Simulation summary

gallium(III) nitride, B–F complex (B_Ga–F_i), charge state -1, C_3v symmetry
functional: RPBE at r2SCAN's lattice
bond length B-F (at the defect): 1.381 Å